Se2Zr [P-3m1]; LDA; cell volume per atom 23.3 Å³/atom
ordered In0.75Ga0.25Se [P3m1], +1% biaxial strain in the (0001) plane; HSE06@PBE; calculated minimum direct energy gap 0.680 eV
orthorhombic H2NNa, +4.5% uniaxial strain along [001], other dimensions held; mBJ; calculated band-gap energy 5.12 eV
CdSnTe2 [P4mm]; LDA; DOS within ~0.2 eV of EF 0.491 states/eV per atom; average Fermi velocity 4.641 10⁵ m/s